{"formula": "wurtzite gallium(III) nitride", "case": "N-on-Ga antisite defect, charge +3, spin 1/2, about Cs symmetry, nucleus: Ga with 4 N at 1.93 to 1.95 Å, 1.95 Å from the atom with the most spin", "xc": "HSE06 hybrid DFT", "remark": "the isotropic part lacks core polarization", "⁶⁹Ga A-tensor eigenvalue of least magnitude [MHz]": -88.0, "gallium-69 hyperfine parameter along the principal axis of second-strongest coupling [MHz]": -96.6, "⁶⁹Ga principal hyperfine coupling constant (largest in magnitude) [MHz]": -101}